* Ti$_3$SiO$_8$ in P2$_1$/c, monoclinic: HSE06 formation energy -3.04 eV per atom
* Ba$_3$HfO$_5$ (barium hafnium oxide) in P4/mmm, tetragonal: r2SCAN calculated least direct gap 2.67 eV
* Sc$_2$CrMoN$_5$ (scandium chromium molybdenum nitride) in P$\bar{1}$, triclinic: r2SCAN formation energy -1.20 eV per atom
* Ca$_2$AlVO$_6$ (calcium aluminum vanadium oxide) in Cc, monoclinic: r²SCANh net magnetic moment 0.00 μB per atom
* MoSe$_3$ (molybdenum triselenide) in C2, monoclinic: r²SCAN+rVV10 net magnetic moment 0.00 μB per atom
* intermetallic Sc$_3$VFe$_5$ in R$\bar{3}$m, rhombohedral: r2SCAN largest atomic moment 2.59 μB, magnetisation 0.52 T, size of the spin polarisation at Fermi level 7 %
* NdTm$_4$OsTe$_4$ (neodymium thulium osmium telluride) in Cm, monoclinic: r²SCAN+rVV10 density 8.83 g/cm³, energy above competing phases 51 meV/atom, states at Fermi level 0.26 per eV per atom
* LiPaUO6 in Pbcn: DD-r²SCANH with spin-orbit coupling excess of the least direct gap over the band gap by DD-r2SCANH 0.01 eV